{"compound": "Y-doped InSb (F-43m, 4.5×10²⁰ cm⁻³, 3.12% of In sites substituted)", "system": "periodic array of neutral dopants, at the undoped r2SCAN+rVV10 lattice, no spin-orbit coupling", "method": "LAK on r²SCAN geometries", "remark": "not checked against measurements", "avg. energy of the Y d level in the CB (vs. VBM) [eV]": 1.68, "minimum energy E_min of the Y d-derived band in the CB (vs. VBM) [eV]": 1.51, "energy above the valence band edge of the top of the Y d level in the conduction band [eV]": 1.85, "Y d-level occupancy (level in the CB) [%]": 0.0, "dopant (Y) contribution to the Y d level within the conduction band (CB) [%]": 35}